First-principles data

* Si(111), with one Br on each top Si atom, etch step (*Si)3SiBr + NH3(g) → (*Si)3Si(NH2) + HBr(g) (NH3 replacing Br), 1.15 nm² cell: transition-state theory on rev-vdW-DF2//r2SCAN+rVV10 (remark: r2SCAN+rVV10 missed its lab check on barriers) log10 of the rate of crossing the barrier in s⁻¹ (from the gas at 1 Torr, per free site, 25 °C) -21.7, log10 of the rate of crossing the barrier in s⁻¹ (from the gas at 1 Torr, per free site, 250 °C) -11.9, log10 of the rate of crossing the barrier in s⁻¹ (from the gas at 1 Torr, per free site, 600 °C) -6.6, log10 of the rate constant of crossing the barrier in s⁻¹ (from the adsorbed state, 25 °C) -15.3
* SiO2(101) (α-cristobalite, 4.9 single silanols/nm²), reaction O-ZrCl(OH)2* + H2O → O-Zr(OH)3* + HCl (co-reactant's ligand exchange; following O-H* + ZrCl4 → O-ZrCl3* + HCl and then O-ZrCl3* + H2O → O-ZrCl2(OH)* + HCl and then O-ZrCl2(OH)* + H2O → O-ZrCl(OH)2* + HCl; the grafted Zr is bonded to one O and one OH of the surface), lateral cell size 1.63 nm²: transition-state theory on r2SCAN+rVV10 (remark: this method missed its lab check on barriers; the products lie above the transition state; the saddle may be that of another motion) log10 of the rate of crossing the barrier in s⁻¹ (from the gas at 1 Torr, per free site, 100 °C) 2.4, log10 of the rate of crossing the barrier in s⁻¹ (from the gas at 1 Torr, per free site, 200 °C) 2.5, log10 of the rate of crossing the barrier in s⁻¹ (from the gas at 1 Torr, per free site, 300 °C) 2.6, log10 of the rate of crossing the barrier in s⁻¹ (from the gas at 1 Torr, per free site, 400 °C) 2.7, log10 of the rate constant of crossing the barrier in s⁻¹ (from the adsorbed state, 100 °C) 2.5, log10 of the rate constant of crossing the barrier in s⁻¹ (from the adsorbed state, 200 °C) 4.7
* H-covered Ge(100)-(2×1) at 1 ML (one H per dimer atom), reaction Ge-H* + Si2Cl6 → Ge-Si(SiCl3)Cl2* + HCl (ligand exchange on a hydrogen-ended surface; SiCl3 = trichlorosilyl), lateral cell area of 1.28 nm²: transition-state theory on r2SCAN+rVV10 (remark: not checked against measurements) log10 of the rate of crossing the barrier in s⁻¹ (from the gas at 1 Torr, per free site, 100 °C) -15.3, log10 of the rate of crossing the barrier in s⁻¹ (from the gas at 1 Torr, per free site, 200 °C) -11.9, log10 of the rate of crossing the barrier in s⁻¹ (from the gas at 1 Torr, per free site, 300 °C) -9.6, log10 of the rate of crossing the barrier in s⁻¹ (from the gas at 1 Torr, per free site, 400 °C) -8.0, log10 of the rate constant of crossing the barrier in s⁻¹ (from the adsorbed state, 100 °C) -8.6, log10 of the rate constant of crossing the barrier in s⁻¹ (from the adsorbed state, 200 °C) -3.9
* H-covered InN(0001)-2×2 with N adatoms, reaction Ga(CH3)3(g) + H* → Ga(CH3)2* + CH4(g) (exchange with a surface group; the molecule's C atom bonds to the surface group's H atom, and the rest of the molecule stays on the surface) at a surface N adatom, 1.30 nm² cell: transition-state theory on rev-vdW-DF2//r2SCAN+rVV10 (remark: not checked against measurements) log10 of the rate of crossing the barrier in s⁻¹ (from the gas at 1 Torr, per free site, 400 °C) 2.2, log10 of the rate of crossing the barrier in s⁻¹ (from the gas at 1 Torr, per free site, 550 °C) 2.0, log10 of the rate of crossing the barrier in s⁻¹ (from the gas at 1 Torr, per free site, 700 °C) 1.9, log10 of the rate constant of crossing the barrier in s⁻¹ (from an intermediate, 400 °C) 1.4, log10 of the rate constant of crossing the barrier in s⁻¹ (from an intermediate, 550 °C) 3.6, log10 of the rate constant of crossing the barrier in s⁻¹ (from an intermediate, 700 °C) 5.1
* β-Si3N4(10-10) with 4.5 NH2 and 4.5 NH per nm², etch step (*N)2Si(OH)2 + H2O(g) → (*N)Si(OH)3 + *NH (H2O breaking the Si-N back bond; once the site has reacted with 1 H2O), 1.32 nm² cell: transition-state theory on HSE06-D3(BJ)//r2SCAN+rVV10 (remark: r2SCAN+rVV10 missed its lab check on barriers; a lower path may exist) log10 of the rate of crossing the barrier in s⁻¹ (from the gas at 1 Torr, per free site, 25 °C) -28.1, log10 of the rate of crossing the barrier in s⁻¹ (from the gas at 1 Torr, per free site, 250 °C) -15.2, log10 of the rate of crossing the barrier in s⁻¹ (from the gas at 1 Torr, per free site, 600 °C) -8.3, log10 of the rate constant of crossing the barrier in s⁻¹ (from the adsorbed state, 25 °C) -27.5, log10 of the rate constant of crossing the barrier in s⁻¹ (from the adsorbed state, 250 °C) -10.6, log10 of the rate constant of crossing the barrier in s⁻¹ (from the adsorbed state, 600 °C) -1.7